Calculated properties

cubic KLiS [F4̄3m]; vdW-DF2 (remark: doubtful: the cell and its end members may not have kept one structure); mixing energy relative to Li₂S and K₂S in the Fm3̄m structure: 231.6 meV atom⁻¹